IrCu3 [#187] | MACE-MPA-0 (machine-learned potential) | wavenumber of the lowest-lying optical phonon at the Brillouin zone centre (negative if imaginary): 67.26 cm-1
cubic perovskite BaMoO3 | PBEsol | wavenumber of the lowest-lying optical phonon at the Brillouin zone centre (negative if imaginary): 138.9 cm-1
ZrTe [P4/nmm] | rVV10 | wavenumber of the lowest-lying optical phonon at the Brillouin zone centre (negative if imaginary): 64.36 cm-1
Rb2CuAuC4 [Pmmm], at 1 GPa | Hartree-Fock+SOC | wavenumber of the lowest-lying optical phonon at the Brillouin zone centre (negative if imaginary): 28.52 cm-1
ordered CdS0.25Te0.75 [#160] | PET-OMAD-S (machine-learned potential) | wavenumber of the lowest-lying optical phonon at the Brillouin zone centre (negative if imaginary): 23.83 cm-1
BaHgSbH [#129] | PET-MAD-S 1.6 (machine-learned potential) | wavenumber of the lowest-lying optical phonon at the Brillouin zone centre (negative if imaginary): 46.19 cm-1
Ca4TeSeF4 [#65] | HSE06 | wavenumber of the lowest-lying optical phonon at the Brillouin zone centre (negative if imaginary): 73.25 cm-1
cobalt monoboride [#62], (010) in-plane biaxial strain of +3% | PBEsol | wavenumber of the lowest-lying optical phonon at the Brillouin zone centre (negative if imaginary): 183.7 cm-1